First-principles data

At the harmonic transition-state theory on RPBE//rev-vdW-DF2 level, the reaction CH2CCHCH* + O* → CHCHCCH* + OH* on Rh(111) shows a log10 of the forward rate coefficient in s⁻¹ per surface site at 200 °C, for unit coverages of the reactants of -1.6, a log10 of the forward rate coefficient in s⁻¹ per surface site at 300 °C, for unit coverages of the reactants of 1.0, a log10 of the forward rate coefficient in s⁻¹ per surface site at 400 °C, for unit coverages of the reactants of 2.8 and a 300 °C reverse rate constant per site at unit coverages, log10(k/s⁻¹) of 3.2.